When As_Ga near the Al2O3/cation-terminated In0.5Ga0.5As(001) interface (3.1 Å from interface 1 into the In0.5Ga0.5As, whose upper (001) face is cation-terminated and abuts Al2O3) is calculated with HISS (remark: one site in one model; the same calculation in HSE06 missed its lab check), the defect transition level (+2/+1) above EV of In0.5Ga0.5As is 0.39 eV.